DFT results

rutile-type CoF<sub>2</sub> was studied in r2SCAN meta-GGA, where its calculated band gap equals 1.73 eV. Within DFT (PBE), monoclinic In<sub>2</sub>NSb (space group Cm) (-1.2% [100] uniaxial strain) is found to have a calculated band gap of 0.00 eV. Within HSE06@PBE, cubic ordered Sn<sub>0.75</sub>Si<sub>0.25</sub>C (space group P-43m) (ε<sub>biax</sub> = +0.75% in the (001) plane) is found to have a calculated band gap of 2.28 eV. cubic TiO<sub>2</sub> (space group Fm-3m) (in the unit cell of ZrO<sub>2</sub>) was studied in GW (G₀W₀@PBE), where its calculated band gap equals 1.83 eV. In the lab, unstrained TiO2 (phase not stated) shows a band gap of 3.05 eV (at T above 800 K). Within r2SCAN meta-GGA, rutile GeO<sub>2</sub> is found to have a calculated band gap of 2.21 eV. In the lab, GeO2 (P42/mnm) shows a band gap of 4.68 eV (rutile). hexagonal ordered W<sub>0.5</sub>Mo<sub>0.5</sub>N (space group P-6m2) (sheared by +3.6% between the [11-20] and [0001] axes) was studied in DFT (PBEsol), where its calculated band gap equals 0.00 eV. Within optB88-vdW, rhombohedral BaI<sub>2</sub> (space group R-3m) is found to have a calculated band gap of 3.70 eV. Within MS2, an ultrathin sheet of ordered In<sub>0.5</sub>Ga<sub>0.5</sub>Te is found to have a calculated band gap of 1.63 eV. trigonal SnPtS<sub>2</sub>Se<sub>2</sub> (space group P3m1) (sheared by +2.25% between the [11-20] and [0001] axes) was studied in PBE0@PBE, where its calculated band gap equals 1.21 eV. cubic perovskite LaAlO<sub>3</sub> (ε<sub>biax</sub> = +0.8% in the (001) plane) was studied in r²SCAN+D4, where its calculated band gap equals 3.87 eV. As measured, unstrained LaAlO3 (amorphous) has a band gap of 5.6 eV. Within DFT (PBEsol), monoclinic ordered Sn<sub>0.75</sub>Ge<sub>0.25</sub>O<sub>2</sub> (space group C2/m) is found to have a calculated band gap of 0.88 eV. Within DFT (PBE), monoclinic ordered Sn<sub>0.1</sub>Si<sub>0.4</sub>Ge<sub>0.5</sub> (space group Cm) (+4.5% [001] uniaxial strain) is found to have a calculated band gap of 0.00 eV. Within HSE06@PBE, monoclinic ordered Ga<sub>0.5</sub>Al<sub>0.5</sub>N (space group Cm) (ε<sub>biax</sub> = -1% in the (010) plane) is found to have a calculated band gap of 4.12 eV. Within HSE06@PBE, alpha-NaOH (space group Cmcm) (+5.4% shear strain between [100] and [010]) is found to have a calculated band gap of 4.59 eV. Within r²SCAN+D3(BJ), monoclinic ordered In<sub>0.6</sub>Ga<sub>0.4</sub>N (space group Cm) (+1.5% [010] uniaxial strain) is found to have a calculated band gap of 0.55 eV. Within PBE+D3, tetragonal Mg<sub>4</sub>CBr<sub>4</sub> (space group I4/mmm) is found to have a calculated band gap of 1.03 eV.